First-principles data

Formula; Case; Method; Remark; Valence band edge of GaSe-type AlS relative to the vacuum below the polar layer [eV]; Conduction band offset (GaSe-type AlS's edge minus the polar layer's) [eV]; Conduction band edge of GaSe-type AlS relative to the vacuum below the polar layer [eV]
vertical stack of GaSe-type monolayer AlS (top) and polar monolayer α-In₂Se₃ (bottom); 2×2 on √3×√3 cells, rotated by 30°, the polar layer strained to fit, the polar layer's dipole away from GaSe-type AlS, which lies on its sixfold side; rev-vdW-DF2 with spin-orbit coupling; not checked against measurements; -5.251; 1.327; -3.338